Computed values

Compound  Space group  Case  Method  Remark  Calculated E_gap [eV]  measured
Sr2TiNbO6  #225  -  revPBE  -  0.00  -
NiFe(1 0 0)  #59  film 6.3 angstroms in thickness  DFT (r2SCAN)  -  0.00  -
3R-molybdenum disulfide  #160  2D slab, 4L  HSE06@PBE  -  1.39  -
wurtzite aluminum nitride(10-10)  -  film 10.8 angstroms in thickness  DFT (r2SCAN)  -  3.17  bulk AlN (P63mc): band gap = 6.1 eV (direct)
YInSi2O7  #5  -  SCAN  -  4.29  -
aluminum arsenide (AlAs)  -  (10-10)-oriented slab, ca. 14 Å thick, outermost arsenic exchanged for antimony  PBE+D3(BJ)  -  0.69  -
PtCuSn2(11-20)  #164  film 8.2 angstroms in thickness  DFT (PBE)  -  0.00  -
ordered GaSe0.5S0.5  #156  -  PBE+D3(BJ)  -  1.15  -
ordered Na0.5Li0.5Cl(11-20)  #166  film 5.6 angstroms in thickness  DFT (r2SCAN)  -  5.13  -
ordered Hf0.75Zr0.25S2  #164  -  PBE0@PBE  -  2.31  -
B1 scandium nitride(0 0 1)  -  film 6.8 angstroms in thickness  DFT (PBEsol)  doubtful: the gap is so narrow that the bands may be crossed or inverted  0.12  bulk ScN (Fm-3m): band gap = 0.9 eV
Ta2TiC3(0 0 1)  #71  film 18.8 angstroms in thickness  DFT (LDA)  -  0.00  -